Interstitial Si in zinc-blende GaAs (F-43m) (neutral, 1e20 defects/cm³, 300 K, relaxation-time approximation) was studied in r²SCAN + T-matrix and Boltzmann transport (remark: this method missed its lab check; its structure depends on the supercell's size), where its phonon frequency at 50% thermal conductivity accumulation equals 2.3 THz and its phonon mean free path (MFP) at which cumulative κ reaches 50% of the total equals 48 nm. Within HSE06 (partly with r²SCAN force constants) + T-matrix and Boltzmann transport, Pb on Ga's site in ZnInGaO4 (R3m) (ordered model, charge +1, no free-carrier scattering, 1e20 defects/cm³, 300 K, relaxation-time approximation) (remark: the same calculation in r2SCAN missed its lab check on dopants that give free carriers; the defect's scattering is probably a little low; the real, disordered material conducts heat much less well) is found to have a phonon frequency at 50% thermal conductivity accumulation of 1.4 THz and a phonon mean free path (MFP) at which cumulative κ reaches 50% of the total of 200 nm. Within r²SCAN + T-matrix and Boltzmann transport, the point defect Pt_Al in alpha-aluminium oxide (R-3c, #167) (RTA at 300 K, 1×10²⁰ cm⁻³ defects in the -3 charge state, Pt displaced from the lattice site on relaxation, without phonon–carrier scattering) (remark: this method missed its lab check on dopants that give free carriers; the defect's scattering is probably a little low; may not be converged in the phonon mesh) is found to have a phonon frequency at 50% thermal conductivity accumulation of 5.3 THz and a phonon mean free path (MFP) at which cumulative κ reaches 50% of the total of 21 nm. Within PBEsol (partly with r²SCAN force constants) + T-matrix and Boltzmann transport, the point defect P_Zn in cubic ZnTe (zinc telluride) (F-43m, #216) (+1 charge state, 1 × 10²⁰ defects per cm³, at 300 K within the relaxation time approximation, excluding scattering by free carriers) (remark: the same calculation in r2SCAN missed its lab check on dopants that give free carriers; the defect's scattering is probably a little low; from a small supercell, whose images affect the defect strongly) is found to have a phonon frequency at 50% thermal conductivity accumulation of 1.2 THz and a phonon mean free path (MFP) at which cumulative κ reaches 50% of the total of 63 nm. The point defect Ce_Ga in α-gallium(III) nitride (+1 charge state, 1 × 10²⁰ defects per cm³, at 300 K within the relaxation time approximation, excluding scattering by free carriers) was studied in r²SCAN + T-matrix and Boltzmann transport (remark: this method missed its lab check on dopants that give free carriers; the defect's scattering is probably a little low), where its phonon frequency at 50% thermal conductivity accumulation equals 4.0 THz and its phonon mean free path (MFP) at which cumulative κ reaches 50% of the total equals 150 nm. The point defect Ga_C in 3C-silicon carbide (RTA at 300 K, q = +1, S = 2/2, n_def = 1×10²⁰ cm⁻³, without phonon–carrier scattering) was studied in r²SCAN + T-matrix and Boltzmann transport (remark: this method missed its lab check on dopants that give free carriers; the defect's scattering is probably a little low; leaves out scattering by the defect's spin or reorientation; may not be converged in the phonon mesh; rough, as its electronic state depends on the k-points), where its phonon frequency at 50% thermal conductivity accumulation equals 1.9 THz and its phonon mean free path (MFP) at which cumulative κ reaches 50% of the total equals 2800 nm. The point defect Mn_Hf in m-hafnium dioxide (RTA at 300 K, q = -2, S = 5/2, n_def = 1×10²⁰ cm⁻³, without phonon–carrier scattering) was studied in r²SCAN + T-matrix and Boltzmann transport (remark: this method missed its lab check on dopants that give free carriers; the defect's scattering is probably a little low; leaves out scattering by the defect's spin or reorientation; the host's anharmonic force constants fit less well than usual), where its phonon frequency at 50% thermal conductivity accumulation equals 2.2 THz and its phonon mean free path (MFP) at which cumulative κ reaches 50% of the total equals 39 nm. Within HSE06 (partly with r²SCAN force constants) + T-matrix and Boltzmann transport, the point defect Bi_C in cubic diamond (carbon) (uncharged, spin moment 1 μB per defect, 1e20 defects per cm³, 300 K, single-mode relaxation time approximation) (remark: the same calculation in r2SCAN missed its lab check; leaves out scattering by the defect's spin or reorientation; from a small supercell, whose images affect the defect strongly) is found to have a phonon frequency at 50% thermal conductivity accumulation of 13 THz and a phonon mean free path (MFP) at which cumulative κ reaches 50% of the total of 100 nm. Within PBEsol (partly with r²SCAN force constants) + T-matrix and Boltzmann transport, the point defect Fe_Ga in α-gallia (R-3c, #167) (RTA at 300 K, q = +2, S = 3/2, n_def = 1×10²⁰ cm⁻³, without phonon–carrier scattering) (remark: the same calculation in r2SCAN missed its lab check on dopants that give free carriers; the defect's scattering is probably a little low; leaves out scattering by the defect's spin or reorientation) is found to have a phonon frequency at 50% thermal conductivity accumulation of 2.4 THz and a phonon mean free path (MFP) at which cumulative κ reaches 50% of the total of 65 nm. Within PBEsol (partly with r²SCAN force constants) + T-matrix and Boltzmann transport, B on In's site in wurtzite InN (P63mc) (charge +1, 1 unpaired electron, B relaxed off the site, no free-carrier scattering, 1e20 defects/cm³, 300 K, relaxation-time approximation) (remark: the same calculation in r2SCAN missed its lab check on dopants that give free carriers; the defect's scattering is probably a little low; leaves out scattering by the defect's spin or reorientation; from a small supercell, whose images affect the defect strongly; the host's gap nearly or wholly closes in this functional; sensitive to a small gap between the defect's levels) is found to have a phonon frequency at 50% thermal conductivity accumulation of 1.4 THz and a phonon mean free path (MFP) at which cumulative κ reaches 50% of the total of 350 nm. Within r²SCAN + T-matrix and Boltzmann transport, the point defect P_i in cubic indium sesquioxide (+5 charge state, 1 × 10²⁰ defects per cm³, at 300 K within the relaxation time approximation, excluding scattering by free carriers) (remark: this method missed its lab check on dopants that give free carriers; the defect's scattering is probably a little low; rough, as an atom is too loosely held to be harmonic) is found to have a phonon frequency at 50% thermal conductivity accumulation of 1.2 THz and a phonon mean free path (MFP) at which cumulative κ reaches 50% of the total of 29 nm. W on Ge's site in zinc-blende GeSi (F-43m) (ordered model, charge -2, no free-carrier scattering, 1e20 defects/cm³, 300 K, relaxation-time approximation) was studied in HSE06 (partly with r²SCAN force constants) + T-matrix and Boltzmann transport (remark: the same calculation in r2SCAN missed its lab check on dopants that give free carriers; from a small supercell, whose images affect the defect strongly; the real, disordered material conducts heat much less well), where its phonon frequency at 50% thermal conductivity accumulation equals 1.4 THz and its phonon mean free path (MFP) at which cumulative κ reaches 50% of the total equals 570 nm.